Calculated properties

With HSE06, we obtain for the (11-20) surface of YAgOSe (space group R-3m) (3.9 Å film) an electron affinity (EA) of 3.5 eV.